{"formula": "Sr2CaZn3Sn4", "sg": "P-4m2", "case": "neutral Zn-on-Sn antisite (site 2 of 3), 30-atom cell, from the pure elements", "xc": "r2SCAN", "defect formation energy [eV]": 0.29}
{"formula": "Al₂B₃Ga₃P₈", "sg": "P222", "case": "neutral B vacancy (site 3 of 3), 32-atom cell, from the pure elements", "xc": "LDA", "remark": "doubtful: it includes the strain energy of another functional's geometry", "defect formation energy [eV]": 2.87}
{"formula": "AsCsZn", "sg": "P6₃/mmc", "case": "neutral Zn on the As site, 24-atom cell, from the pure elements", "xc": "r2SCAN", "defect formation energy [eV]": 2.72}
{"formula": "UFeSi", "sg": "Pnma", "case": "neutral Fe vacancy, 24-atom cell, from the pure elements", "xc": "PBEsol", "defect formation energy [eV]": 1.41}